Simulation summary

N on O's site next to Si on La's site in hexagonal La2O3 in P-3m1 (charge -2, at a 6-fold site of O, C1 but nearly Cs symmetry, local vibrational mode: the 3rd highest of 3, mainly a stretch of O-Si) was studied in r²SCAN (remark: its lab check passed, but had no case like this), where its harmonic frequency equals 604 cm^-1, its wavenumber ν̃ in the harmonic approximation (Si-30 replacing Si-28 on the defect's Si site) equals 598 cm^-1 and its ¹⁸O-labelled mode wavenumber in the harmonic approximation (label replacing one ¹⁶O at 1.76 Å from the Si of the defect) equals 589 cm^-1.

The (B_Ga + Vac_Ga) complex in GaN (charge 0, C1 symmetry, local vibrational mode: the 5th highest of 6, in a phonon gap) was studied in r²SCAN (remark: the ground state's spin is unsure), where its KE(defect B)/KE(mode) equals 0.23, its fraction of the mode's kinetic energy on one N atom 1.59 Å from the defect B atom equals 0.23, its fraction of the mode's kinetic energy on one N atom 1.67 Å from the defect B atom equals 0.13, its proportion of the vibrational mode's kinetic energy carried by an N neighbour 1.65 Å away from the B of the defect (greater share of 2 such neighbours) equals 0.12, its mode kinetic energy fraction on N at 1.65 Å from the defect B atom (lower value of 2 such neighbors) equals 0.09 and its inclination to the c axis of the motion of the boron atom in the defect equals 49 °.